Formula & System & Method & Remark & Effective screening length of the metal–ferroelectric interface [Å] \\
\hline
TaN/o-Hf$_{0.5}$Zr$_{0.5}$O$_{2}$/TaN stack in short circuit ((001)-oriented Pca2_1 film, Ta-terminated (111) electrodes) & 8 cation planes thick, ordered alloy, rock-salt TaN strained to fit the film, abrupt single-domain model, polarization counted from cubic fluorite, with 1/2 O removed and 1/2 N added for each outermost cation at its top interface, at the bottom electrode & r2SCAN+rVV10 & this method missed its lab check; an electrode reconstructed; a band edge is near the Fermi level in r2SCAN+rVV10, so carriers may spill into the film; includes any change in the interface's bonding & -0.077 \\